[DFT-PBEsol] NiTiSi₂ in #47, iron on the nickel site, 1-in-8 replacement: density of states within about 0.4 eV of the Fermi level = 0.550 states/eV per atom
[DFT-PBEsol] SrCa3 in Pm-3m: density of states within about 0.4 eV of the Fermi level = 1.215 states/eV per atom